Calculations on Ag1 Al2 Na1 S4 [I-4] (+2% biaxial strain in the (001) plane) with PBEsol yield a computed VBM–CBM gap of 2.19 eV.
With PBEsol, we obtain for In3 N5 Sc2 [Imm2] an aggregate shear-wave velocity VS of 2.905 km s⁻¹ and a Debye temperature ΘD from the average sound velocity of 394.8 K.
Calculations on Cd4 S1 Se1 Te2 [P-42m] with LDA yield an incompressibility of 52 GPa.
With HISS, we obtain for C1 Ta1 Zr3 [Pm-3m] (remark: without LO-TO splitting) a highest optical phonon frequency at Γ of 528 cm-1.
With LAK, we obtain for Fe1 Li1 Nb1 Sn1 [F-43m] an atomic volume of 15.0 A^3/atom.
Calculations on Ge1 K2 Mg1 Se4 [I-42m] with PBEsol (remark: doubtful) yield a directional harmonic mean hole mass ⟨1/mh*⟩⁻¹ of 0.807 m_0.
Calculations on B2 Fe1 In1 O6 [R-3] with HSE06 (remark: not the ground state) yield a computed VBM–CBM gap of 3.56 eV.
Calculations on C1 N1 O2 Y4 [I4/mmm] with PBEsol yield a density of states N(E) averaged over approximately EF ± 0.2 eV of 0.185 states/eV per atom, a G_VRH of 116.5 GPa, a Young's modulus (Voigt–Reuss–Hill average) of 280.8 GPa, a C11 of 329.0 GPa, a C12 of 71.59 GPa and a C13 of 68.22 GPa.